Simulation summary

Crystal; Space group; System; Theory; Remark; Electron band mass [m_0]
KSnH; P21/m; -; r2SCAN meta-GGA; -; 0.16
Pb2SeTe; -; two-dimensional structure; r2SCAN meta-GGA; -; 0.21
GeS2; #137; pressure: 4 GPa; rVV10; -; 0.19
LiIn3P2Te2; #115; -; r2SCAN meta-GGA; -; 0.12
Li2HfBr6; P-31m; -; DFT-LDA; doubtful; 2.11
Ag2InBiI6; #146; -; DFT (PBEsol); -; 0.31
KCaHgSb; P-43m; on the lattice of KBaHgSb; r2SCAN meta-GGA; -; 0.74
AgAl2S3I; #8; -; HSE06 hybrid DFT; -; 0.26
CsGeTaS5; #2; under biaxial strain of +3.6% in the (001) plane; GLLB-SC; -; 0.65
InGaSSe; -; two-dimensional structure, biaxial in-plane strain ε = +1.5%; GLLB-SC; -; 0.39
Ca3SiN3; #148; -; SCAN; -; 1.53
Ga2B3N5; #8; under biaxial strain of +0.75% in the (010) plane; DFT (PBEsol); -; 0.44
C7H5IO2; #4; -; r2SCAN+rVV10+SOC; -; 4.12
LiHg2AlSe4; #121; -; DFT (PBEsol); -; 0.10
C2H6Zn; #14; pressure: 2 GPa; r2SCAN+D3(BJ); -; 0.93
Ir2Sn2SeS; #7; under biaxial strain of +1.2% in the (010) plane; r2SCAN+rVV10+SOC; -; 1.69
CaF2; #225; uniaxially strained by +0.5% along [111]; HSE06 hybrid DFT; -; 0.55
CsNaBr2; #129; -; PBEsol+D3(BJ); -; 0.33
In2Al2B3N7; #44; -; TASK; -; 0.36
RbIn2TlSe4; P-6m2; -; WC; doubtful: the result may owe much to the strain of another method's geometry; 0.11
In2PbF4; #139; -; HLE17; -; 0.40
Ga2AlP3; Cm; at 4 GPa; WC; doubtful; 0.27
C7H6N4Se3; #2; -; rVV10; doubtful; 1.29
Na2ZnSiSe4; I-4; at 2 GPa; HSE06 hybrid DFT; -; 0.23